[r2SCAN+rVV10] OH-terminated a-MoO3 (4.1 OH/nm²) as a model for molybdenum native oxide, (1-ethyl-1,4-cyclohexadiene)(ethylbenzene)ruthenium adsorbed, 1.46 nm² cell (remark: one patch of a glass that a learned potential made): change in the surface-normal dipole moment per cell on adsorption, positive if its positive end is on the vacuum side = 1.92 e Å, ZPE correction to E_ads = 0.14 eV, harmonic-limit adsorption entropy at 250 °C, 1 bar = -210 J/(mol K)
[transition-state theory on optB88-vdW//r2SCAN+rVV10] TiN(111) covered by a full O layer sitting where the next N layer would be, one-third H-terminated, with the O-WCl4* formed by O-H* + WCl5 → O-WCl4* + HCl, H2 adsorbed, 0.93 nm² cell, gas at 10 Pa (remark: not checked against measurements; the precursor's own reaction is doubtful): log10 of the equilibrium site occupancy (fraction of sites) by the intact molecule at 250 °C, neglecting reactions = -11.5